Simulation summary

IrRhNi2Al4 (space group P4/mmm)
functional: r²SCAN
mean density of states in a window of roughly ±0.4 eV centred on EF: 0.388 states/eV per atom